Calculated properties

[OFR2] Pd2Ge [P31m], Pb replacing Ge (PbGe) (site 1 of 2), 1 in 9 (remark: doubtful: it includes the strain energy of another functional's geometry): substitution energy = 1.6 eV
[HSE06 hybrid DFT] C15 Co2Nb [Fd-3m], Pb replacing Nb (PbNb), 1 in 8: substitution energy = 1.1 eV
[SevenNet-0 (machine-learned potential)] ordered Fe3Sn0.5Si0.5 [P4/mmm], Mn replacing Fe (MnFe) (8-fold site), 1 in 24 (remark: doubtful: it relaxed to a cell whose proportions differ from the given one's by over 8%): substitution energy = -0.1 eV
[r2SCAN+SOC] InAg3Mg4 [P4/mmm], Ga replacing In (GaIn), 1 in 4 (remark: doubtful: it includes the strain energy of another functional's geometry): substitution energy = 0.0 eV
[r2SCAN meta-GGA] AgAu2 [Fddd], In replacing Ag (InAg), 1 in 8: substitution energy = -0.5 eV
[r2SCAN meta-GGA] AuPt6W [P4/mmm], Ga replacing Au (GaAu), 1 in 4: substitution energy = -1.6 eV
[MACE-MPA-0 (machine-learned potential)] La3Rh2C2N3 [I4/mmm], Si substituting for C, 1 in 10: substitution energy = -2.6 eV
[MACE-MPA-0 (machine-learned potential)] Ni3RuLa2Si4 [P-4m2], Pd replacing Ru (PdRu), 1 in 4: substitution energy = -0.1 eV
[SOGGA] LaTaN2O [Fmm2], S substituting for N (4-fold site), 1 in 12 (remark: doubtful: it includes the strain energy of another functional's geometry): substitution energy = 0.9 eV
[DFT (PBEsol)] NbWCo4 [P-3m1], Zr substituting for Nb, 1 in 6: substitution energy = -0.2 eV
[PET-OMat-S (machine-learned potential)] Ca2LaCu [P4mm], Au substituting for Cu, 1 in 8: substitution energy = -1.4 eV
[r2SCAN+D3(BJ)-ATM] Cu2AgPS4 [Pmn2_1], Br replacing S (BrS) (site 1 of 3), 1 in 16: substitution energy = 0.9 eV
[r2SCAN meta-GGA] Co2MnGe [Fm-3m], Ni replacing Mn (NiMn), 1 in 8: substitution energy = 0.7 eV
[DFT (PBEsol)] GaPtGe [F-43m], Au replacing Pt (AuPt), 1 in 8 (remark: doubtful): substitution energy = 1.0 eV
[r2SCAN meta-GGA] Nb2CuSe6, Sb replacing Se (SbSe) (site 2 of 3) in a sheet, 1 in 18: substitution energy = 1.5 eV
[r2SCAN meta-GGA] AgY2NaSe4 [P2/m], Cd replacing Ag (CdAg), 1 in 4: substitution energy = 0.3 eV
[BEEF-vdW] SrSn2 [P-3m1], Bi substituting for Sn, 1 in 18 (remark: doubtful: it includes the strain energy of another functional's geometry): substitution energy = 0.5 eV
[DFT (PBEsol)] Mo2CaSrO8 [I-4m2], Ta replacing Mo (TaMo) (site 1 of 2), 1 in 8: substitution energy = 0.6 eV
[r2SCAN meta-GGA] Ge2N2O [Cm], Na replacing Ge (NaGe), 1 in 12: substitution energy = 6.2 eV
[r2SCAN+SOC] GaBa5Si2 [Fmmm], La replacing Ba (LaBa) (13-fold site), 1 in 20 (remark: doubtful: it includes the strain energy of another functional's geometry): substitution energy = -0.2 eV
[DFT (PBEsol)] Cs2AgBiBr6 [Fm-3m], Sb substituting for Bi, 1 in 4: substitution energy = 0.4 eV
[N12] V2MgO6 [C2/m], H replacing O (H_O) (2-fold site), 1 in 36 (remark: doubtful: it includes the strain energy of another functional's geometry): substitution energy = 3.8 eV
[vdW-DF2] ordered ZrBr2.5Cl0.5 [Amm2], Nb replacing Zr (NbZr), 1 in 8 (remark: doubtful: it includes the strain energy of another functional's geometry): substitution energy = 2.4 eV
[optB88-vdW] Al4NiLa2Ge2 [I4/mmm], Y replacing La (YLa), 1 in 8 (remark: doubtful: it includes the strain energy of another functional's geometry): substitution energy = 0.0 eV
[DFT-LDA] Ti6CSb2 [P-62m], Cl replacing C (ClC), 1 in 6 (remark: doubtful: it includes the strain energy of another functional's geometry): substitution energy = 0.2 eV
[PET-MAD-S 1.6 (machine-learned potential)] Ga3AuSc4 [P4/mmm], Li replacing Au (LiAu), 1 in 4: substitution energy = 1.2 eV
[DFT (PBEsol)] Ga3Fr2 [Fmmm], In replacing Ga (InGa) (5-fold site), 1 in 18: substitution energy = 0.1 eV
[BEEF-vdW] tetragonal RuSrO3 [I4/mcm], Si replacing O (SiO) (6-fold site), 1 in 24 (remark: doubtful: it includes the strain energy of another functional's geometry): substitution energy = 5.5 eV
[HSE06 hybrid DFT] Y5Ge3 [Fmmm], In substituting for Ge (9-fold site), 1 in 12: substitution energy = 1.2 eV
[BEEF-vdW] Ag3Pt2 [R-3m], Cd replacing Ag (CdAg) (next to 6 Ag and 6 Pt), 1 in 21 (remark: doubtful: it includes the strain energy of another functional's geometry): substitution energy = -0.5 eV
[r2SCAN meta-GGA] Ta2Co [I4/mcm], Fe substituting for Co, 1 in 8: substitution energy = 0.7 eV
[HSE06 hybrid DFT] Cd2MgSSe2 [Imm2], Sb replacing Se (SbSe), 1 in 10: substitution energy = 2.8 eV